spinel MgAl5O7N (space group R3m), (02-21) slab; r²SCAN; surface formation energy 2.1 J/m²
Ge1 Mn1 Y1 (space group Pnma); r²SCAN; mass density 5.98 g/cm3; energy relative to competing phases 11 meV atom⁻¹; E_coh 4.45 eV/atom; DOS at E_F 0.50 per eV per atom
O6 Si2 Ti1 (space group C2/c); r2SCAN+rVV10; modulus of rigidity (G) 73 GPa; elastic modulus (E) 181 GPa
In2 Te4 Y1 (space group R-3m); rev-vdW-DF2; volume 36 Å^3/atom
Li3Ba2NbN4 (space group C2/c); the study of doping limits (r2SCAN+rVV10, against HSE06's band edges); depth of the n-type pinning level below the bottom of the conduction band 0.96 eV; lowest Fermi level attainable by p-type doping, referenced to the VBM 1.04 eV; larger of the n-type and p-type doping limits 1.04 eV
Fe1 Mn1 P2 (space group Pmc21); r²SCAN; mass density 6.06 g/cm3; energy relative to competing phases 4 meV atom⁻¹; E_coh 4.17 eV/atom; DOS at E_F 0.32 per eV per atom
Li1 Sc1 Te2 (space group P-3m1); r²SCAN; net magnetization 0.0 μ_B/atom
Rh1 Sn1 (space group P213); r²SCAN; theoretical E_g 0.0 eV
CuIn3P2S2 (space group P-4m2); HSE06; theoretical E_g 1.0 eV
Cu1 Zr54 (space group P-3m1), no spin; r²SCAN; mass density 6.44 g/cm3; E_coh 5.61 eV/atom; DOS at E_F 0.893 per eV per atom
Al2SiTe (space group I-42d); r2SCAN+rVV10; volume 26 Å^3/atom
Br1 F2 Gd1 (space group P21/m); HSE06; theoretical smallest direct band-gap energy E_g,dir 5.36 eV; theoretical band gap including spin-orbit coupling 5.13 eV
Ni2AlGe3 (space group C2221), (110) surface; the study of adsorption in the RPA (on RPBE's orbitals and structures); RPA energy of H at the top site relative to its most stable non-top site 0.21 eV
Mg3 S2 Se1 (space group P-3m1); r2SCAN+rVV10; bulk modulus 77 GPa
Hf1 Se1 Te1 (space group P3m1); rev-vdW-DF2; mass density 7.76 g/cm3; energy relative to competing phases 6 meV atom⁻¹; DOS at E_F 0.20 per eV per atom
Ga2 Ge1 Se1 (space group I-42d), (110) slab; r2SCAN+rVV10; VBM depth below vacuum 5.1 eV